{"compound": "unsupported 6-cation-layer ZrO2 (001) slab cleaved from the tetragonal P42/nmc phase", "system": "indexed on a 3.6 × 3.6 × 5.2 Å cell, with 4 H2O taken up on each face per 26 Å² cell", "method": "PBEsol on r²SCAN+rVV10 geometries", "remark": "not checked against measurements", "energy of the crystal that it was cut from relative to the bulk monoclinic (P21/c) phase [meV per cation]": 78.7}
{"compound": "unsupported 6-cation-layer Hf0.5Zr0.5O2 (100) slab cleaved from the tetragonal P42/nmc phase", "system": "indexed on a 3.6 × 3.6 × 5.2 Å cell, Hf and Zr in alternate planes, bare", "method": "HSE06 on r²SCAN+rVV10 geometries", "remark": "not checked against measurements", "energy of the crystal that it was cut from relative to the bulk monoclinic (P21/c) phase [meV per cation]": 124.3}
{"compound": "isolated slab with 5 metal-atom layers built from bulk antipolar Pbca HfO2 in the (011) orientation", "system": "indexed on a 10.0 × 5.2 × 5.0 Å cell, bare", "method": "PBEsol on r²SCAN+rVV10 geometries", "remark": "not checked against measurements", "energy of the crystal that it was cut from relative to the bulk monoclinic (P21/c) phase [meV per cation]": 42.3}